Relaxed structures from a DFT study of a Si vacancy near the interface of ZrO2/SiO2 on Si(001)

They can include metastable forms and reference structures, such as a clean host or a free molecule. Learned potentials proposed many of the starting structures, and made any amorphous part.

A periodic cell (H4O130Si121Zr33, charge -1, net moment 1 μB), relaxed in r2SCAN:
288
Lattice="10.8885 0 0 0 10.8885 0 1.0815 -0.3679 38.1182" pbc="T T T"
O 2.847 2.687 0.152
O 8.312 8.063 0.22
Si 4.028 3.81 0.319
Si 9.45 9.225 0.315
Si 1.585 1.693 0.442
Si 1.99 7.003 0.416
Si 7.189 6.929 0.534
Si 4.088 9.341 0.468
Si 7.499 1.753 0.602
Si 9.166 3.531 0.648
Si 0.227 8.097 1.591
Si 2.807 0.006 1.656
Si 5.657 2.725 1.689
Si 8.287 5.334 1.841
Si 3.014 5.412 1.757
Si 5.618 8.145 1.789
Si 8.461 10.86 1.758
Si 0.09 2.713 1.888
Si 4.253 1.328 3.025
Si 9.765 6.742 3.047
Si 1.513 9.482 3.049
Si 1.546 4.107 3.114
Si 7.016 9.522 3.099
Si 9.767 1.246 3.237
Si 6.905 4.042 3.205
Si 4.324 6.751 3.176
Si 5.607 -0.029 4.44
Si 2.909 2.687 4.428
Si 2.891 8.135 4.441
Si 8.382 8.111 4.425
Si 8.324 2.643 4.497
Si 0.196 5.435 4.492
Si 0.232 10.784 4.545
Si 5.625 5.408 4.583
Si 1.581 1.322 5.842
Si 9.703 4.04 5.824
Si 1.546 6.79 5.847
Si 4.264 9.485 5.825
Si 6.963 1.289 5.856
Si 4.233 4.026 5.86
Si 7.035 6.775 5.861
Si 9.712 9.442 5.854
Si 2.928 -0.032 7.217
Si 5.62 2.675 7.2
Si 11.061 2.673 7.182
Si 2.89 5.412 7.201
Si 8.373 5.396 7.23
Si 5.634 8.12 7.203
Si 11.063 8.104 7.231
Si 8.331 10.79 7.205
Si 9.679 1.304 8.539
Si 1.519 4.059 8.54
Si 4.295 1.324 8.584
Si 6.982 4.028 8.568
Si 4.278 6.741 8.576
Si 9.715 6.757 8.627
Si 6.999 9.427 8.612
Si 1.54 9.481 8.559
Si 11.018 -0.074 9.895
Si 5.692 -0.027 9.924
Si 8.308 2.635 9.928
Si 2.92 2.744 9.875
Si 2.918 8.128 9.917
Si 5.622 5.362 9.953
Si 11.089 5.402 9.957
Si 8.316 8.037 10.048
Si 1.554 1.321 11.118
Si 9.679 4.017 11.242
Si 4.334 9.485 11.231
Si 4.308 3.989 11.333
Si 1.566 6.789 11.319
Si 6.921 1.361 11.378
Si 9.65 9.507 11.35
Si 6.962 6.596 11.46
Si 2.967 0.047 12.445
Si 11.08 2.627 12.475
Si 3.018 5.483 12.651
Si 5.647 8.138 12.677
Si 11.063 8.163 12.666
Si 8.276 -0.026 12.768
Si 5.748 2.836 12.779
Si 8.454 5.266 12.829
Si 1.554 4.045 13.738
Si 1.603 9.634 13.778
Si 4.305 1.328 13.89
Si 9.739 1.382 13.99
O 8.131 4.244 14.133
Si 9.721 6.822 14.062
Si 4.228 6.959 14.145
Si 6.949 9.439 14.202
Si 2.658 2.499 15.065
Si 8.893 3.214 15.149
Si 0.525 0.254 15.177
Si 11.078 5.256 15.157
Si 3.198 8.813 15.258
Si 5.043 10.414 15.254
Si 6.063 6.227 15.396
Si 8.004 7.692 15.501
O 1.583 1.407 15.667
O 10.091 4.1 15.857
H 1.04 5.9 16.188
O 7.961 2.685 16.386
O 3.129 3.34 16.392
O 11.105 10.316 16.571
H 5.339 -0.049 16.656
O 2.39 8.681 16.729
O 5.536 5.612 16.832
O 8.629 7.929 17.049
Si 1.179 9.423 17.534
Si 2.663 3.459 17.929
Si 7.869 2.828 17.996
O 10.053 5.934 18.022
O 1.135 4.033 18.086
Si 5.399 4.807 18.205
Si 9.679 7.499 18.216
O 11.061 8.343 18.21
O 6.481 3.614 18.27
O 9.287 3.466 18.513
O 2.754 1.998 18.616
O 3.862 4.386 18.553
Si 10.551 4.509 18.627
O 1.88 10.345 18.68
O 7.602 1.452 18.806
O 5.908 5.761 19.42
Si 2.077 0.838 19.5
O 8.961 7.721 19.693
O 0.604 1.394 19.926
O 6.72 10.128 19.967
Si 7.588 0.614 20.187
O 10.763 4.759 20.216
O 9.169 0.316 20.482
O 2.956 0.594 20.841
Si 6.406 5.261 20.879
Si 10.435 1.094 21.085
O 7.864 4.619 21.106
Si 9.213 8.034 21.265
Zr 6.025 8.848 21.29
O 5.337 4.184 21.495
O 7.073 1.302 21.564
O 6.394 6.702 21.644
O 10.408 8.993 21.579
O 3.305 5.783 21.731
Zr 9.767 4.522 21.834
O 10.063 2.459 21.942
O 4.187 8.26 21.982
O 7.881 8.646 22.08
O 2.882 3.178 22.172
Si 3.937 4.384 22.243
O 9.369 6.652 22.158
O 1.585 7.699 22.208
O 11.109 0.325 22.356
Si 3.055 7.2 22.451
O 5.409 10.328 22.569
Zr 3.168 1.052 22.751
O 11.335 4.858 23.193
Zr 0.715 9.251 23.154
O 2.611 9.989 23.327
Zr 7.61 6.67 23.424
Zr 6.623 0.916 23.494
O 4.911 1.97 23.608
O 1.649 1.84 23.799
O 3.898 4.59 23.904
O 6.497 5.031 23.928
Zr 10.465 1.567 24.01
O 8.442 2.022 24.033
O 8.89 4.906 24.015
O 3.369 7.207 24.117
Zr 1.883 3.857 24.21
O 5.917 7.643 24.183
Zr 4.482 9.232 24.181
O 11.504 7.864 24.743
Zr 10.456 6.057 24.811
O 10.671 10.631 24.802
O 8.768 7.504 24.878
O 6.29 10.201 24.889
Zr 7.555 3.643 25.131
Zr 5.054 5.951 25.092
O 3.759 0.328 25.158
O 11.014 3.112 25.314
O 6.612 1.712 25.575
O 1.41 5.494 25.551
Zr 4.565 2.22 25.774
O 2.742 3.05 25.972
O 5.62 4.03 26.059
Zr 2.17 7.336 26.114
O 3.755 8.777 26.105
O 6.741 6.285 26.443
O 3.783 6.043 26.634
O 8.63 9.795 26.6
O 9.816 6.024 26.701
Zr 6.836 -0.193 26.795
Zr 8.326 7.615 26.882
Zr 10.553 10.434 26.884
O 1.509 0.807 26.976
O 8.03 3.762 27.041
O 1.322 9.147 26.988
Zr 3.077 10.484 27.007
O 9.958 1.483 27.121
Zr 0.969 2.759 27.223
O 4.753 0.918 27.439
O 6.497 8.878 27.664
Zr 6.532 4.925 28.025
O 10.005 7.985 28.127
O 1.898 6.875 28.177
O 7.3 1.148 28.278
O 10.427 3.944 28.318
O 2.279 3.775 28.436
Zr 8.932 2.492 28.54
O 4.93 3.698 28.614
Zr 3.388 5.486 28.638
O 8.06 6.201 28.685
Zr 9.999 5.894 28.879
O 5.236 6.424 28.983
O 2.854 9.676 28.994
O 10.652 10.365 29.005
Zr 0.874 8.542 29.121
Zr 5.632 1.878 29.344
O 0.889 1.901 29.513
Zr 5.795 8.369 29.526
O 7.33 3.464 29.556
O 5.436 10.534 29.829
O 3.731 1.519 30.011
O 11.075 6.989 30.27
O 9.256 1.856 30.45
Zr 2.353 2.98 30.353
O 2.87 5.132 30.521
O 7.408 8.232 30.536
Zr 3.61 10.374 30.684
Zr 10.906 0.5 30.755
O 9.578 4.654 30.918
O 0.992 9.397 31.04
O 4.461 8.507 31.08
O 5.868 2.495 31.419
Zr 7.943 3.25 31.578
O 1.965 0.903 31.778
O 1.074 3.692 31.865
Si 7.72 8.421 32.112
O 3.547 3.406 32.218
Si 10.598 4.518 32.155
O 7.085 4.95 32.251
Zr 11.187 7.92 32.337
O 2.436 7.236 32.444
O 9.188 7.876 32.378
O 9.891 0.066 32.461
O 7.459 9.966 32.494
Si 4.854 2.607 32.693
Zr 2.546 5.197 32.654
O 7.84 1.712 32.822
O 11.243 5.849 32.794
O 6.534 7.597 32.942
O 3.19 9.858 32.889
Si 8.421 0.242 33.114
O 4.266 1.13 33.064
Si 2.748 0.503 33.17
O 4.751 5.954 33.159
Zr 4.089 7.987 33.179
O 9.784 3.616 33.272
Si 6.398 5.948 33.287
O 5.449 3.311 34.041
O 11.189 8.731 34.152
O 1.919 0.796 34.488
O 2.434 5.207 34.615
O 8.275 0.059 34.735
O 7.201 5.83 34.699
Si 9.995 3.442 34.933
O 3.415 7.611 35.027
O 11.519 2.889 35.277
O 8.8 2.501 35.443
O 9.251 7.46 35.444
O 3.493 2.529 35.517
O 9.644 4.91 35.497
Si 1.961 1.949 35.642
Si 5.121 2.784 35.571
Si 10.744 8.134 35.583
O 6.211 1.556 35.699
Si 8.486 6.05 35.686
Si 2.436 6.448 35.656
Si 7.825 1.233 35.755
O 11.817 6.974 35.924
O 5.44 3.771 36.828
O 10.795 9.199 36.833
O 1.867 1.239 37.094
O 2.853 5.861 37.11
O 8.164 0.764 37.25
O 7.851 5.972 37.176
H 10.722 3.58 37.429
H 5.819 9.545 37.373
O 4.089 7.839 38.095

A periodic cell (H4O130Si121Zr33, charge -1, net moment 1 μB), relaxed in r2SCAN:
288
Lattice="10.8885 0 0 0 10.8885 0 1.0815 -0.3679 38.1182" pbc="T T T"
O 2.803 2.721 0.14
O 8.258 8.105 0.197
Si 3.99 3.836 0.304
Si 9.41 9.252 0.294
Si 1.548 1.718 0.428
Si 1.946 7.021 0.405
Si 4.037 9.365 0.433
Si 7.148 6.957 0.509
Si 7.462 1.777 0.588
Si 9.124 3.558 0.62
Si 2.764 0.032 1.628
Si 0.18 8.12 1.567
Si 8.422 -0.001 1.74
Si 5.617 2.753 1.666
Si 2.973 5.438 1.742
Si 8.246 5.364 1.808
Si 5.569 8.172 1.752
Si 10.933 2.741 1.862
Si 4.205 1.359 2.992
Si 9.712 6.772 3.018
Si 1.461 9.515 3.016
Si 1.494 4.138 3.087
Si 4.276 6.788 3.148
Si 6.962 9.551 3.065
Si 9.719 1.282 3.214
Si 6.861 4.084 3.172
Si 5.553 0.005 4.402
Si 2.856 2.716 4.393
Si 8.325 8.139 4.388
Si 2.838 8.171 4.405
Si 8.275 2.688 4.462
Si 5.573 5.443 4.55
Si 0.138 5.466 4.458
Si 0.182 10.817 4.513
Si 6.9 1.343 5.802
Si 1.53 1.354 5.808
Si 4.173 4.061 5.818
Si 9.653 4.076 5.801
Si 1.482 6.83 5.799
Si 6.974 6.812 5.829
Si 4.202 9.528 5.785
Si 9.651 9.477 5.809
Si 8.272 -0.036 7.131
Si 2.819 5.45 7.143
Si 2.864 -0.001 7.188
Si 5.547 2.704 7.161
Si 11.022 2.706 7.151
Si 8.306 5.428 7.195
Si 11.003 8.143 7.185
Si 5.57 8.171 7.157
Si 9.632 1.327 8.482
Si 6.909 4.05 8.523
Si 1.474 4.101 8.51
Si 4.186 6.795 8.502
Si 1.471 9.516 8.53
Si 6.929 9.523 8.531
Si 4.217 1.361 8.559
Si 9.645 6.807 8.568
Si 5.599 0.001 9.898
Si 10.953 -0.04 9.871
Si 8.257 2.642 9.859
Si 2.857 2.776 9.872
Si 5.536 5.43 9.852
Si 11 5.43 9.894
Si 2.837 8.156 9.886
Si 8.256 8.163 9.927
Si 1.45 1.374 11.116
Si 9.565 4.074 11.166
Si 6.888 6.75 11.239
Si 4.239 9.513 11.222
Si 6.907 1.339 11.329
Si 4.256 4.079 11.29
Si 1.452 6.818 11.26
Si 9.584 9.541 11.331
Si 2.879 0.09 12.43
Si 10.923 2.679 12.45
Si 8.068 5.224 12.555
Si 2.868 5.495 12.595
Si 5.568 8.126 12.637
Si 10.928 8.13 12.644
Si 5.777 2.893 12.675
Si 8.197 -0.051 12.804
Si 1.435 4.043 13.711
Si 1.489 9.642 13.748
Si 4.289 1.369 13.852
Si 9.466 6.675 13.882
Si 9.543 1.511 13.996
Si 4.154 6.867 14.069
Si 6.866 9.339 14.24
O 5.139 5.856 14.949
Si 2.604 2.516 15.008
Si 10.872 5.243 15.055
Si 11.294 0.313 15.165
Si 3.13 8.789 15.216
Si 4.969 10.407 15.214
Si 8.595 3.219 15.432
O 7.301 4.258 15.425
O 1.53 1.423 15.605
Si 7.995 7.539 15.562
O 9.898 4.137 15.833
Si 6.462 5.614 15.881
H 0.779 6 16.057
O 3.12 3.336 16.322
H 5.226 -0.059 16.625
O 11.062 10.368 16.573
O 8.29 2.237 16.704
O 2.343 8.716 16.698
O 8.741 7.88 17.04
Si 1.172 9.497 17.522
Si 2.806 3.52 17.886
Si 5.664 4.854 18.047
O 1.293 4.133 18.117
O 10.166 5.947 18.124
Si 8.074 2.753 18.213
O 6.74 3.657 18.289
Si 9.754 7.509 18.256
O 11.095 8.418 18.26
O 4.09 4.434 18.351
O 2.88 2.085 18.638
O 1.931 10.445 18.611
O 9.486 3.455 18.666
Si 10.719 4.545 18.731
O 7.644 1.503 19.109
O 6.048 5.799 19.34
Si 2.18 0.902 19.481
O 9.015 7.732 19.726
O 0.714 1.455 19.945
O 6.827 10.066 20.047
Si 7.727 0.509 20.347
O 10.943 4.791 20.317
O 9.33 0.231 20.499
O 3.057 0.59 20.813
Si 6.47 5.255 20.814
Si 10.559 1.074 21.095
O 7.924 4.603 21.083
Si 9.254 8.008 21.307
O 5.375 4.192 21.42
Zr 6.064 8.805 21.353
O 6.436 6.671 21.627
O 3.322 5.753 21.73
O 10.425 8.979 21.663
O 7.273 1.143 21.756
Zr 9.819 4.49 21.845
O 10.113 2.416 21.959
O 4.211 8.223 21.975
O 7.921 8.593 22.14
O 2.957 3.137 22.154
Si 3.992 4.36 22.215
O 9.416 6.61 22.172
O 1.613 7.674 22.228
O 11.264 0.318 22.353
Si 3.082 7.168 22.456
O 5.429 10.296 22.631
Zr 3.232 1.022 22.739
O 11.38 4.815 23.215
Zr 0.769 9.232 23.189
O 2.673 9.963 23.345
Zr 7.648 6.623 23.425
Zr 6.674 0.831 23.621
O 4.966 1.926 23.648
O 1.732 1.824 23.823
O 3.955 4.561 23.881
O 6.539 4.986 23.932
Zr 10.531 1.55 24.012
O 8.935 4.865 24.018
O 8.508 1.99 24.114
O 3.399 7.175 24.127
Zr 1.948 3.834 24.218
O 5.945 7.6 24.164
Zr 4.504 9.192 24.218
Zr 10.495 6.024 24.82
O 11.54 7.834 24.769
O 10.71 10.61 24.803
O 8.797 7.461 24.884
O 6.322 10.123 24.965
Zr 7.603 3.608 25.145
Zr 5.09 5.91 25.09
O 3.807 0.283 25.203
O 11.066 3.077 25.323
O 6.655 1.66 25.639
O 1.448 5.46 25.566
Zr 4.599 2.184 25.804
O 2.79 3.035 25.991
O 5.66 3.993 26.061
Zr 2.202 7.3 26.135
O 3.783 8.734 26.14
O 6.768 6.254 26.443
O 3.82 6.001 26.64
O 8.664 9.766 26.624
O 9.848 5.989 26.708
Zr 6.865 -0.234 26.864
Zr 8.357 7.582 26.888
Zr 10.583 10.417 26.893
O 1.543 0.783 26.986
O 1.348 9.122 27.005
Zr 3.104 10.45 27.033
O 9.991 1.462 27.141
O 8.066 3.735 27.058
Zr 0.999 2.733 27.23
O 4.783 0.887 27.477
O 6.535 8.826 27.695
Zr 6.558 4.896 28.024
O 10.034 7.947 28.137
O 1.931 6.847 28.192
O 7.338 1.113 28.329
O 10.462 3.92 28.33
O 2.307 3.739 28.45
Zr 8.966 2.472 28.56
O 4.955 3.665 28.608
Zr 3.415 5.449 28.645
O 8.083 6.174 28.684
Zr 10.021 5.866 28.89
O 5.26 6.384 28.998
O 2.869 9.648 29.018
O 10.669 10.338 29.011
Zr 0.893 8.515 29.132
Zr 5.653 1.858 29.357
O 0.902 1.87 29.521
Zr 5.811 8.325 29.546
O 7.348 3.441 29.564
O 5.459 10.499 29.84
O 3.752 1.496 30.028
O 11.097 6.962 30.281
Zr 2.362 2.948 30.366
O 9.28 1.845 30.472
O 2.888 5.103 30.529
O 7.426 8.194 30.55
Zr 3.638 10.352 30.697
Zr 10.918 0.474 30.766
O 9.583 4.644 30.911
O 4.473 8.477 31.094
O 0.99 9.375 31.053
O 5.871 2.488 31.425
Zr 7.95 3.236 31.585
O 1.975 0.883 31.781
O 1.072 3.673 31.865
Si 7.727 8.395 32.126
O 3.539 3.379 32.233
Si 10.599 4.503 32.15
O 7.083 4.939 32.239
Zr 11.19 7.898 32.341
O 2.436 7.217 32.448
O 9.191 7.846 32.397
O 9.892 0.047 32.469
O 7.463 9.941 32.498
Si 4.855 2.592 32.697
Zr 2.544 5.178 32.655
O 7.834 1.69 32.82
O 11.245 5.827 32.8
O 6.53 7.578 32.95
O 3.201 9.841 32.897
Si 8.419 0.224 33.116
O 4.277 1.111 33.071
Si 2.756 0.486 33.174
O 4.746 5.933 33.158
Zr 4.09 7.967 33.186
O 9.768 3.607 33.261
Si 6.393 5.928 33.281
O 5.447 3.309 34.038
O 11.19 8.731 34.146
O 1.916 0.784 34.483
O 2.423 5.197 34.616
O 8.261 0.05 34.737
O 7.196 5.807 34.69
Si 9.979 3.436 34.922
O 3.408 7.597 35.03
O 11.504 2.882 35.256
O 8.781 2.498 35.431
O 9.241 7.456 35.427
O 3.478 2.527 35.503
O 9.636 4.905 35.487
Si 1.946 1.948 35.627
Si 5.105 2.785 35.565
Si 10.732 8.136 35.572
Si 7.805 1.231 35.746
O 6.191 1.556 35.697
Si 8.478 6.046 35.672
Si 2.419 6.44 35.653
O 11.802 6.976 35.92
O 5.416 3.784 36.815
O 10.772 9.211 36.813
O 1.838 1.248 37.08
O 2.824 5.854 37.11
O 8.139 0.768 37.243
O 7.83 5.981 37.156
H 5.76 9.566 37.333
H 10.683 3.597 37.401
O 4.032 7.864 38.071

A periodic cell (H4O130Si121Zr33, charge -2), relaxed in r2SCAN:
288
Lattice="10.8885 0 0 0 10.8885 0 1.0815 -0.3679 38.1182" pbc="T T T"
O 2.847 2.69 0.131
O 8.31 8.071 0.196
Si 4.025 3.815 0.309
Si 9.448 9.232 0.303
Si 1.586 1.695 0.43
Si 1.988 7.005 0.408
Si 7.189 6.936 0.52
Si 4.089 9.339 0.45
Si 7.497 1.756 0.592
Si 9.167 3.531 0.63
Si 2.809 0.007 1.635
Si 0.225 8.1 1.575
Si 5.656 2.73 1.673
Si 3.01 5.413 1.746
Si 8.459 10.863 1.746
Si 8.291 5.339 1.814
Si 5.618 8.146 1.774
Si 0.09 2.713 1.872
Si 4.253 1.329 3.005
Si 9.764 6.743 3.027
Si 1.515 9.484 3.029
Si 1.542 4.105 3.1
Si 7.015 9.523 3.083
Si 9.768 1.247 3.221
Si 6.912 4.05 3.179
Si 4.327 6.75 3.159
Si 5.605 -0.027 4.42
Si 2.908 2.684 4.41
Si 2.893 8.134 4.419
Si 8.382 8.111 4.405
Si 8.326 2.651 4.473
Si 0.189 5.433 4.472
Si 0.234 10.783 4.524
Si 5.63 5.405 4.561
Si 1.582 1.317 5.823
Si 6.96 1.301 5.823
Si 4.238 4.021 5.835
Si 9.701 4.038 5.813
Si 1.547 6.786 5.815
Si 7.035 6.775 5.839
Si 9.715 9.44 5.831
Si 4.262 9.485 5.803
Si 2.923 -0.042 7.199
Si 5.611 2.664 7.183
Si 11.071 2.67 7.165
Si 2.893 5.41 7.165
Si 8.362 5.394 7.213
Si 5.634 8.122 7.177
Si 11.07 8.097 7.201
Si 8.331 10.807 7.16
Si 9.681 1.299 8.509
Si 6.957 4.028 8.548
Si 1.544 4.052 8.516
Si 4.264 6.746 8.544
Si 1.544 9.464 8.544
Si 4.284 1.309 8.574
Si 9.723 6.753 8.588
Si 7 9.455 8.56
Si 5.674 -0.051 9.911
Si 11.014 -0.093 9.865
Si 8.313 2.644 9.882
Si 2.919 2.723 9.88
Si 5.586 5.369 9.93
Si 11.1 5.388 9.911
Si 2.924 8.12 9.917
Si 8.325 8.075 9.963
Si 1.534 1.292 11.108
Si 9.681 4.033 11.188
Si 6.943 1.341 11.316
Si 6.998 6.637 11.32
Si 1.559 6.769 11.295
Si 4.345 9.454 11.267
Si 9.659 9.488 11.323
Si 4.283 3.992 11.354
Si 11.012 2.577 12.439
Si 2.949 0.033 12.457
Si 11.05 8.119 12.647
Si 8.296 -0.012 12.713
Si 5.78 2.797 12.748
Si 8.288 5.187 12.679
Si 2.914 5.423 12.689
Si 5.699 8.074 12.681
Si 1.361 4.01 13.776
Si 1.585 9.596 13.784
Si 4.264 1.356 13.902
Si 9.62 6.744 13.916
Si 9.57 1.508 13.996
Si 4.337 6.747 14.114
Si 6.979 9.496 14.153
Si 2.575 2.529 15.079
Si 8.457 3.537 15.062
Si 10.502 4.936 15.052
Si 0.446 0.261 15.194
Si 3.26 8.708 15.214
Si 5.036 10.4 15.208
O 7.035 4.418 15.351
Si 6.027 5.686 15.515
Si 8.227 7.892 15.473
O 1.534 1.398 15.661
O 6.966 6.952 15.909
H 11.229 5.321 16.279
O 3.042 3.355 16.426
O 8.289 2.58 16.461
H 5.312 -0.105 16.628
O 11.174 10.285 16.606
O 2.472 8.647 16.704
O 5.146 5.423 16.865
O 8.951 8.143 16.961
Si 1.283 9.391 17.533
Si 7.964 2.824 18.01
Si 2.622 3.405 17.978
O 10.039 5.986 18.123
O 6.532 3.574 18.184
O 1.131 4.049 18.189
Si 9.791 7.582 18.225
Si 5.34 4.661 18.251
O 11.232 8.306 18.291
O 2.678 1.909 18.571
O 9.318 3.541 18.615
O 3.856 4.179 18.722
Si 10.573 4.581 18.735
O 1.994 10.27 18.705
O 7.684 1.473 18.862
O 5.895 5.658 19.414
Si 2.079 0.771 19.515
O 8.993 7.843 19.664
O 0.58 1.277 19.918
O 6.696 10.158 19.98
Si 7.589 0.624 20.222
O 10.811 4.839 20.315
O 9.146 0.271 20.581
O 2.957 0.607 20.871
Si 6.394 5.237 20.89
Si 10.437 1.057 21.112
O 7.852 4.602 21.144
Si 9.208 8.061 21.255
Zr 6.008 8.856 21.281
O 5.332 4.171 21.538
O 7.055 1.331 21.582
O 6.38 6.7 21.616
O 10.399 9.001 21.633
O 3.306 5.784 21.755
O 10.086 2.449 21.939
Zr 9.751 4.513 21.872
O 4.174 8.266 21.992
O 9.341 6.659 22.123
O 7.863 8.652 22.069
O 2.861 3.185 22.206
O 1.576 7.695 22.236
Si 3.928 4.381 22.269
O 11.134 0.327 22.392
Si 3.049 7.203 22.466
O 5.416 10.326 22.574
Zr 3.158 1.059 22.783
O 11.327 4.868 23.225
Zr 0.715 9.252 23.186
O 2.61 9.988 23.348
Zr 7.605 6.682 23.402
Zr 6.62 0.924 23.501
O 4.914 1.984 23.611
O 1.641 1.848 23.841
O 3.894 4.589 23.933
O 6.495 5.046 23.937
Zr 10.464 1.572 24.027
O 8.442 2.042 24.035
O 8.886 4.921 24.014
O 3.366 7.211 24.133
Zr 1.876 3.865 24.234
O 5.916 7.65 24.173
Zr 4.48 9.241 24.185
Zr 10.452 6.062 24.829
O 11.496 7.868 24.772
O 10.66 10.635 24.822
O 8.758 7.507 24.873
O 6.285 10.206 24.9
Zr 7.548 3.653 25.134
Zr 5.055 5.966 25.099
O 3.757 0.346 25.154
O 10.998 3.125 25.334
O 6.611 1.724 25.582
O 1.404 5.504 25.579
Zr 4.553 2.237 25.766
O 2.728 3.064 26.003
O 5.622 4.05 26.076
Zr 2.171 7.348 26.129
O 3.758 8.787 26.115
O 6.729 6.308 26.453
O 3.784 6.053 26.647
O 8.618 9.805 26.609
O 9.798 6.031 26.712
Zr 6.811 -0.18 26.802
Zr 8.316 7.633 26.879
Zr 10.541 10.437 26.896
O 1.497 0.816 26.987
O 8.029 3.776 27.044
O 1.32 9.159 26.997
Zr 3.077 10.503 27.004
O 9.949 1.489 27.131
Zr 0.961 2.766 27.234
O 4.767 0.924 27.445
O 6.494 8.882 27.673
Zr 6.523 4.936 28.024
O 10.004 8.001 28.123
O 1.899 6.889 28.191
O 7.302 1.156 28.287
O 10.418 3.957 28.328
Zr 8.923 2.504 28.539
O 2.264 3.792 28.451
O 4.915 3.721 28.628
Zr 3.388 5.494 28.644
O 8.05 6.216 28.691
Zr 9.986 5.906 28.879
O 5.232 6.435 28.994
O 2.846 9.687 28.998
O 10.643 10.375 29.018
Zr 0.871 8.552 29.123
Zr 5.624 1.887 29.33
O 0.883 1.91 29.519
Zr 5.793 8.375 29.526
O 7.319 3.474 29.555
O 5.434 10.541 29.834
O 3.724 1.526 30.005
O 11.063 7.002 30.273
Zr 2.351 2.988 30.354
O 9.251 1.87 30.454
O 2.869 5.143 30.532
O 7.407 8.24 30.538
Zr 3.608 10.383 30.681
Zr 10.9 0.511 30.757
O 9.566 4.665 30.921
O 0.987 9.406 31.046
O 4.455 8.512 31.082
O 5.859 2.505 31.414
Zr 7.932 3.257 31.572
O 1.964 0.909 31.777
O 1.064 3.699 31.863
Si 7.713 8.43 32.113
O 3.536 3.409 32.224
Si 10.588 4.525 32.154
O 7.076 4.961 32.242
Zr 11.18 7.926 32.332
O 2.426 7.242 32.444
O 9.179 7.885 32.386
O 9.882 0.075 32.462
O 7.448 9.975 32.492
Si 4.849 2.614 32.689
Zr 2.535 5.202 32.651
O 7.827 1.72 32.822
O 11.234 5.854 32.794
O 6.525 7.606 32.941
O 3.188 9.864 32.892
Si 8.41 0.251 33.111
O 4.266 1.136 33.063
Si 2.747 0.509 33.167
O 4.745 5.959 33.156
Zr 4.082 7.992 33.173
O 9.775 3.621 33.27
Si 6.391 5.956 33.28
O 5.447 3.32 34.034
O 11.188 8.742 34.146
O 1.914 0.802 34.483
O 2.429 5.212 34.612
O 8.266 0.065 34.73
O 7.2 5.835 34.689
Si 9.989 3.447 34.929
O 3.41 7.616 35.023
O 11.514 2.894 35.266
O 8.794 2.507 35.439
O 9.249 7.467 35.431
O 3.487 2.539 35.505
O 9.64 4.916 35.492
Si 1.956 1.957 35.635
Si 5.116 2.793 35.564
Si 10.741 8.143 35.575
O 6.204 1.563 35.693
Si 8.483 6.058 35.676
Si 2.431 6.453 35.652
Si 7.817 1.239 35.751
O 11.812 6.981 35.917
O 5.437 3.783 36.817
O 10.793 9.21 36.821
O 1.864 1.244 37.082
O 2.846 5.861 37.102
O 8.158 0.763 37.241
O 7.843 5.982 37.162
H 10.723 3.569 37.408
H 5.819 9.537 37.352
O 4.091 7.835 38.077
